Calculated properties

r2SCAN+rVV10 gives the reaction Se-Se + HF → Se-F + H-Se of one molecule with one Se-Se bond in amorphous As2Se3 (at one 2.35 Å bond picked for a low transition state, for a low product and as typical, with the attacked Se bonded to 1 Se and 1 As, and the leaving Se to 1 Se and 1 As at an angle of 101° to the bond, in the product) (remark: a learned potential made the glass; other bonds change too; the attacked bond doesn't fully break) a Bader atomic charge Q of the attacked selenium centre of 0.02 e, a q_Bader(leaving Se) of 0.06 e, a net atomic charge of the molecule's F from Bader analysis of -0.72 e and a partial charge (Bader) on the transferred H of -0.01 e.

r2SCAN+rVV10 gives the reaction Se-Se + H2 → Se-H + H-Se of one molecule with one Se-Se bond in glassy GeSe₂ (at one 2.35 Å bond picked as typical, with the attacked Se bonded to 1 Se and 1 Ge, and the leaving Se to 1 Se and 1 Ge at an angle of 94° to the bond, before the molecule comes) (remark: a learned potential made the glass) a Bader atomic charge Q of the attacked selenium centre of -0.22 e and a q_Bader(leaving Se) of -0.22 e.